Calculated properties

Compound; Symmetry; Method; net magnetic moment μ [μB per atom]
Cu3W; #57; r2SCAN; 0.00